a Ga dangling bond (backed by three N) with the Ga replaced by Ge, near the interface of Si₃N₄ on the polar faces of GaN (d = 0.6 Å into GaN, interface 1: Ga-polar GaN(0001)/Si₃N₄) was studied in HSE06 (remark: one site in one model; a hybrid's energy for a metal is a doubtful reference; not checked against measurements), where its passivation reaction energy (negative if exothermic) exchanging atoms with Ge and α-Ga (Fermi level at mid-gap of GaN) equals 0.98 eV.